Simulation summary

We ran HSE06 on a regular Si-Si bond with added F near the interface of SiO2 on Si0.75Ge0.25(001) strained to Si (1.6 Å into the Si0.75Ge0.25 from interface 1) (remark: one site in one model) and found that its integrated spin density in charge state +1 is 0.00 μ_B, its distance from the F atom to its nearest bonded neighbor, Si, in the +1 charge state is 1.790 angstrom and its IAO partial charge on F (charge state +1) is -0.47 e.